DFT results

Compound; Space group; System; Theory; Remark; Result
Y3ScS6; P21/m; -; a photodiode's simulation (drift-diffusion, with HSE06's gap and AMSET on r2SCAN's bands); -; "photodiode 3 dB bandwidth 12.18 GHz; η × f_3dB 11.59 GHz; saturation photocurrent per unit area 2945.4 A/cm²"
Zn2GeS4; I-4; wavelength: 580, thickness: 500, diameter: 5, bias: 0, gap: HSE06, bands: semilocal; a photodiode's simulation (drift-diffusion, with HSE06's gap and AMSET on r2SCAN's bands); for evenly absorbed light, since the calculation absorbs none; "photodiode 3 dB bandwidth 15.33 GHz; saturation photocurrent per unit area 4991.0 A/cm²"
HfGe2O6; C2/c; -; a photodiode's simulation (drift-diffusion, with HSE06's gap and AMSET on r2SCAN's bands); -; "photodiode 3 dB bandwidth 3.33 GHz; η × f_3dB 3.33 GHz; saturation photocurrent per unit area 344.5 A/cm²; photodiode quantum efficiency (QE) at 193 nm 100 %"
CaSnO3; Pnma; wavelength: 266, thickness: 1200, diameter: 40, bias: 3, gap: G0W0, bands: semilocal; a photodiode's simulation (drift-diffusion, with G0W0's gap and AMSET on r2SCAN's bands); for evenly absorbed light, since the calculation absorbs none; "photodiode 3 dB bandwidth 0.99 GHz; saturation photocurrent per unit area 518.5 A/cm²"
SrHBr; P4/nmm; -; a photodiode's simulation (drift-diffusion, with HSE06's gap and AMSET on r2SCAN's bands); for evenly absorbed light, since the calculation absorbs none; "photodiode 3 dB bandwidth 1.06 GHz; saturation photocurrent per unit area 228.9 A/cm²"
NaInP2Se6; P-31c; wavelength: 213, thickness: 1000, diameter: 30, bias: 2, gap: HSE06, bands: semilocal; a photodiode's simulation (drift-diffusion, with HSE06's gap and AMSET on r2SCAN's bands); -; "photodiode 3 dB bandwidth 9.06 GHz; photodiode quantum efficiency (QE) at 213 nm 100 %; η × f_3dB 9.06 GHz; saturation photocurrent per unit area 612.7 A/cm²"
CsErO2; P63/mmc; wavelength: 193, thickness: 1000, diameter: 30, bias: 2, gap: HSE06, bands: semilocal; a photodiode's simulation (drift-diffusion, with HSE06's gap and AMSET on r2SCAN's bands); -; "photodiode 3 dB bandwidth 9.81 GHz; photodiode quantum efficiency (QE) at 193 nm 100 %; η × f_3dB 9.81 GHz; saturation photocurrent per unit area 1544.4 A/cm²"
Ra2Mg(BO3)2; R-3m; -; a photodiode's simulation (drift-diffusion, with HSE06's gap and AMSET on r2SCAN's bands); for evenly absorbed light, since the calculation absorbs none; "photodiode 3 dB bandwidth 0.706 GHz; saturation photocurrent per unit area 349.0 A/cm²"
AgZn2BO4; I-42m; wavelength: 280, thickness: 2000, diameter: 50, bias: 3, gap: HSE06, bands: semilocal; a photodiode's simulation (drift-diffusion, with HSE06's gap and AMSET on r2SCAN's bands); -; "photodiode 3 dB bandwidth 6.24 GHz; photodiode quantum efficiency (QE) at 280 nm 100 %; η × f_3dB 6.24 GHz; saturation photocurrent per unit area 294.2 A/cm²"
Pb3WO6; C2/c; -; a photodiode's simulation (drift-diffusion, with HSE06's gap and AMSET on r2SCAN's bands); for evenly absorbed light, since the calculation absorbs none; "photodiode 3 dB bandwidth 2.68 GHz; saturation photocurrent per unit area 3353.5 A/cm²"
CaAl2O4; P21/m; -; a photodiode's simulation (drift-diffusion, with HSE06's gap and AMSET on r2SCAN's bands); for evenly absorbed light, since the calculation absorbs none; "photodiode 3 dB bandwidth 2.79 GHz; saturation photocurrent per unit area 660.8 A/cm²"
X2-Sc2SiO5; C2/c; -; a photodiode's simulation (drift-diffusion, with HSE06's gap and AMSET on r2SCAN's bands); for evenly absorbed light, since the calculation absorbs none; "photodiode 3 dB bandwidth 1.21 GHz; saturation photocurrent per unit area 757.3 A/cm²"
Bi2S3; Pnma; -; a photodiode's simulation (drift-diffusion, with HSE06's gap and carriers and r2SCAN's spectrum); for evenly absorbed light, since the calculation absorbs none; "photodiode 3 dB bandwidth 0.86 GHz; saturation photocurrent per unit area 821.9 A/cm²"
Na2CdGe2S6; Cc; wavelength: 355, thickness: 2000, diameter: 80, bias: 5, gap: HSE06, bands: semilocal, hole mobility: 2; a photodiode's simulation (drift-diffusion from r2SCAN+rVV10 and HSE06, with an input set by hand); with an input set by hand; "photodiode 3 dB bandwidth 0.31 GHz; photodiode quantum efficiency (QE) at 355 nm 55 %; η × f_3dB 0.17 GHz; saturation photocurrent per unit area 75.3 A/cm²"
Bi2SeS2; R-3m; -; a photodiode's simulation (drift-diffusion, with HSE06's gap and carriers and r2SCAN+rVV10's spectrum); -; "photodiode 3 dB bandwidth 6.84 GHz; η × f_3dB 6.83 GHz; saturation photocurrent per unit area 1884.2 A/cm²; photodiode quantum efficiency (QE) at 850 nm 100 %"
CuPN2; I-42d; -; a photodiode's simulation (drift-diffusion, with HSE06's gap and carriers and r2SCAN's spectrum); for evenly absorbed light, since the calculation absorbs none; "photodiode 3 dB bandwidth 4.25 GHz; saturation photocurrent per unit area 824.1 A/cm²"